First-principles data

Crystal & Symmetry & System & Functional & Mean atomic volume [Å³/atom] \\
\hline
ordered Mg0.5Zn0.5Se & P-4m2, #115 & - & SCAN+rVV10 & 24.1 \\
CsMgAgS2 & Cmme, #67 & +3% biaxial strain in the (010) plane & PET-OMAD-S+D3(BJ) (machine-learned potential) & 25.4 \\
In2GaAl2Sb5 & R3m & at 1 GPa & r2SCAN & 31.0 \\
ordered Hg0.75Zn0.25Te & Amm2, #38 & at 1 GPa & SOGGA11 & 35.5 \\
CaGeCl4 & C2/m, #12 & - & LDA & 24.4 \\
YAl2N3 & Imm2, #44 & - & HSEsol & 12.3 \\
W6IrAl & Pm-3 & - & r2SCAN+SOC & 15.5 \\
SnGe5 & Cm & - & PBEsol & 24.8 \\